{"formula": "carborundum", "sg": "No. 186", "case": "Nb_Si at the C-core 90° Shockley partial in the basal plane, 4H polytype, Burgers vector 1/3⟨1-100⟩, line along ⟨11-20⟩, glide plane (0001), core structure: glide set, with the single-period reconstruction, one defect per 12.3 Å of line", "xc": "r²SCAN", "distance between Nb and its closest neighboring atom at the core, charge 0 [Å]": 1.93, "net atomic charge of Nb at the dislocation core from Löwdin population analysis, charge state 0 [e]": 1.14, "m_Hirshfeld(Nb) at the dislocation core, q = 0 [Bohr magnetons]": 0.07, "distance r from the core center, most stable site, charge state 0 [Å]": 1.5, "Voronoi excess volume, before segregation, of its most favourable core site at charge 0 [%]": 2.1}
{"formula": "amorphous In-Ga-Zn-O (In:Ga:Zn = 2:1:3)", "case": "O atom (bonded to 1 In, 1 Ga and 1 Zn; 3.99 Å from the defect) at an O vacancy holding two H (charge +2; as one H on metal and a hydroxyl; the missing O was bonded to 2 In and 2 Zn; nearest metals In at 2.1 Å, In at 2.2 Å, Zn at 2.6 Å, Zn at 3.1 Å and Zn at 3.2 Å)", "xc": "r²SCAN", "remark": "such values missed their lab check; a learned potential made the glass", "¹⁷O C_Q [MHz]": 5.65, "asymmetry parameter η of the electric field gradient tensor": 0.32}
{"formula": "polar Pca2₁ HfO2 with cation-site fractions of 3.12% Y and 3.12% P", "case": "stress-free, one quasi-random Hf30YPO64 cell", "xc": "LDA", "remark": "not checked against measurements", "B_H [GPa]": 220, "shear modulus (Voigt–Reuss–Hill average) [GPa]": 107}
{"formula": "OH-terminated amorphous InGaZnO4 (6.9 OH nm⁻²)", "case": "loss peak (mostly the wag of CH2 bonded to C and Zn) in the infrared difference spectrum (after less before, reacting groups only, field normal to the surface, 20 cm-1 line width) of the step O-H* + O-ZnEt* → (O)2Zn* + C2H6 (earlier: ZnEt2 binds at O-H and loses Et as C2H6), 1.2 nm² cell", "xc": "r²SCAN+rVV10", "remark": "not checked against measurements; one small patch, and a learned potential made the glass; the product may have lower forms", "IR intensity loss per cell (equivalent single line of the same peak height) [km/mol]": 12}